Computed values

compound & symmetry & case & theory & remark & result \\
\hline
Co(0001) (one adatom) & - & reaction Co(CO)2* + CO(g) → Co(CO)3* at the added Co atom (originally bonded to 3 Co), 1.31 nm^2 surface supercell & rev-vdW-DF2//r2SCAN+rVV10 & not checked against measurements; a state may be metastable & reaction energy of the ligand's uptake -1.48 eV \\
α-Al$_{2}$O$_{3}$ & - & Ni atom occupying an Al lattice site, q = -1, S = 2/2, n$_{def}$ = 1×10²⁰ cm⁻³, without phonon–carrier scattering, orientational average & HSE06 (partly with r2SCAN force constants) + T-matrix and Boltzmann transport & the same calculation in r2SCAN missed its lab check on dopants that give free carriers; the defect's scattering is probably a little low; leaves out scattering by the defect's spin or reorientation & lattice thermal conductivity at 200 K 57.1 W/(m K); lattice thermal conductivity at 400 K 23.2 W/(m K); lattice thermal conductivity at 600 K 15.2 W/(m K) \\
zero-bias MIM junction of FE Hf$_{0.5}$Zr$_{0.5}$O$_{2}$(001) (Pca2_1) with W(110) on both sides & - & bcc tungsten constrained to the film's in-plane cell, ordered alloy 8 cationic layers thick, one domain, sharp interfaces, 1/2 surplus hydrogen per outer-layer cation on the top-electrode side, polarization defined against cubic fluorite and pointing away from that side & TASK on r2SCAN+rVV10 geometries & not checked against measurements & shift of the top interface's electron barrier from the stoichiometric interface's 0.23 eV \\
beta-Si3N4 & P63/m & Ge on Si's site next to interstitial H, charge 0, spin 1/2, about Cs symmetry, nucleus: Si with 4 N at 1.71 to 1.77 Å, 2.77 Å from the atom with the most spin, mean of 2 alike & DFT-HSE06 & this charge is never the stable one; the isotropic part lacks core polarization & isotropic ²⁹Si hyperfine coupling a 1.40 MHz; axial ²⁹Si hyperfine coupling b (A∥ = a + 2b) -1.06 MHz \\